DFT results

At the PBEsol + a Boltzmann size-effect model level, B2 GaRu (orientation-averaged, single crystal, diffuse surface scattering (p = 0)) (remark: not checked against measurements; its bulk resistivity comes from a calculation that missed its lab check) shows a square-wire resistivity at 295 K and 5 nm linewidth of 22.3 μΩ·cm, a square-wire resistivity at 295 K and 10 nm linewidth of 16.3 μΩ·cm, a square-wire resistivity at 295 K and 20 nm linewidth of 13.4 μΩ·cm and a square-wire resistivity at 295 K and 50 nm linewidth of 11.8 μΩ·cm.
At the DFT-PBEsol level, HfO2:Al,Sc (P21/c monoclinic), Al on 6.25% and Sc on 6.25% of cation sites, compensating vacancies on 3.12% of O sites (stress-free, Hf28Al2Sc2O62 SQS supercell, one configuration) (remark: not checked against measurements) shows a smallest pseudocubic lattice constant of 5.104 Å, an intermediate-length cell edge in the pseudocubic setting of 5.138 Å and a longest pseudocubic lattice parameter of 5.246 Å.